DFT results

1. ReMoS₄ (space group Cm), 2D sheet, 3-layer stack: PBE work function φ 4.40 eV
2. PtTe (space group R-3m), neutral Te vacancy, 28-atom cell: PBE electronic density of states near the Fermi level (within about 0.4 eV) 0.502 states/eV per atom